{"compound": "tetragonal Ru4Ir5", "space_group": "I4/mmm, no. 139", "method": "hybrid DFT (HSE06)", "ΔEf [eV per atom]": 0.0}